{"compound": "CsKRbLaI6", "space_group": "R3", "method": "DD-PBE0+SOC", "calculated band gap [eV]": 5.98}
{"compound": "NbCu2Al", "space_group": "P4mm", "method": "rSCAN", "calculated band gap [eV]": 0.00}
{"compound": "Sr2LaCu", "space_group": "P4mm", "method": "LDA", "remark": "doubtful", "average vF [10⁵ m/s]": 2.193}
{"compound": "SrPt3Zn2", "space_group": "P6/mmm, #191", "method": "PBEsol", "cell volume per atom [A^3/atom]": 17.8}
{"compound": "VTaCB", "space_group": "P-6m2, #187", "system": "lattice parameters set to VTaCN values", "method": "LAK", "density of states within about 0.2 eV of the Fermi energy [states/eV per atom]": 0.292, "average vF [10⁵ m/s]": 4.829}
{"compound": "MgCd3SeSTe2", "space_group": "Pm, #6", "method": "r²SCAN", "lowest zone-center optical phonon frequency (negative if imaginary) [cm⁻¹]": 32.77}
{"compound": "Ag2ZnSiO4", "space_group": "I-4, #82", "method": "r²SCAN", "electron effective mass m* [m₀]": 0.32}
{"compound": "Rb2PdF5", "space_group": "P4/mmm, #123", "system": "(100)-plane biaxial strain: -2.4%", "method": "BLYP", "remark": "doubtful: the average over energy may be far from the value at the Fermi level itself, and can even change the other way", "density of states within about 0.2 eV of the Fermi energy [states/eV per atom]": 0.075}
{"compound": "NbTiSi", "space_group": "I4/mmm, #139", "system": "lattice parameters set to HfTiSi values", "method": "r²SCAN", "density of states within about 0.2 eV of the Fermi energy [states/eV per atom]": 0.686}
{"compound": "AgTlInAlF6", "space_group": "F-43m, #216", "method": "HSE06", "theoretical density [g/cm^3]": 5.951, "mean nearest-neighbour distance [Å]": 2.132, "unit-cell edge length a [Å]": 8.591, "mean bond length at the Tl site for 12-fold coordination [Å]": 3.055, "mean bond length at the In site for 12-fold coordination [Å]": 3.055}
{"compound": "Al4NAs2Sb", "space_group": "I-4, #82", "method": "LDA", "remark": "without LO-TO splitting", "highest phonon wavenumber at q = 0 (without LO–TO splitting) [cm⁻¹]": 565}
{"compound": "LiAg2SbS4", "space_group": "I-4, #82", "system": "+0.5% [110] uniaxial strain", "method": "PET-OMat-S (machine-learned potential)", "lowest zone-center optical phonon frequency (negative if imaginary) [cm⁻¹]": 31.04}